Simulation summary

Compound; Space group; System; Theory; Index of refraction n(λ → ∞) at the independent-particle level; IPA birefringence Δn(0) in the static limit
AsSeI; Pmn21; gap: own, wavelength: 589, thickness: 500; r2SCAN with independent particles and r2SCAN's gap, at long wavelengths; 3.57; 0.421
6H-Ba3O9SrTa2; -; gap: G0W0, wavelength: 233, thickness: 500; r2SCAN+rVV10 with independent particles and G0W0's gap, at long wavelengths; 1.89; 0.059
Cs3PO4; Imm2; gap: HSE06, wavelength: 589, thickness: 500; r2SCAN with independent particles and HSE06's gap, at long wavelengths; 1.65; 0.014
BiF5Tl2; #38; gap: HSE06, wavelength: 589, thickness: 500; r2SCAN+rVV10 with independent particles and HSE06's gap, at long wavelengths; 1.91; 0.142
InKTe2; #140; gap: own, wavelength: 589, thickness: 500; r2SCAN+rVV10 with independent particles and r2SCAN+rVV10's gap, at long wavelengths; 2.76; 0.321
BiCaNaSe3; #8; gap: HSE06, wavelength: 1550, thickness: 500; r2SCAN+rVV10 with independent particles and HSE06's gap, at long wavelengths; 2.98; 0.413
C2O7Ti2; #12; gap: HSE06, wavelength: 589, thickness: 500; r2SCAN+rVV10 with independent particles and HSE06's gap, at long wavelengths; 2.01; 0.238
Hg2In4SeS7; R3m; gap: HSE06, wavelength: 589, thickness: 500; r2SCAN with independent particles and HSE06's gap, at long wavelengths; 2.73; 0.003
Re2SSe3; #2; gap: HSE06, wavelength: 589, thickness: 500; r2SCAN+rVV10 with independent particles and HSE06's gap, at long wavelengths; 3.45; 0.726
BaHfS3; P63mc; gap: HSE06, wavelength: 589, thickness: 500; r2SCAN with independent particles and HSE06's gap, at long wavelengths; 2.68; 0.210
SrCu2O2; I41/amd; gap: HSE06, wavelength: 589, thickness: 500; r2SCAN with independent particles and HSE06's gap, at long wavelengths; 2.23; 0.051
KSb3Te2; P-3m1; gap: HSE06, wavelength: 589, thickness: 30; r2SCAN with independent particles and HSE06's gap, at long wavelengths; 6.28; 1.878
Ca2F2O2; #164; gap: HSE06, wavelength: 589, thickness: 500; r2SCAN with independent particles and HSE06's gap, at long wavelengths; 1.57; 0.073